{"compound": "α-quartz SiO2(0001) with 9.7 F per nm²", "system": "etch step (*O)SiF3 + HF(g) + HF(g) → *OH + HF(g) + SiF4(g) (HF breaking the last Si-O back bond, with a second HF as the proton's relay; once the site has reacted with 1 HF), 1.44 nm² cell", "method": "HSE06-D3(BJ)//r2SCAN+rVV10 with a ωB97M-V cluster correction", "remark": "r2SCAN+rVV10 missed its lab check on barriers; a higher saddle may lie on the way; the saddle covers only a later part of the step", "transition-state energy relative to the separated reactants [eV]": 0.85}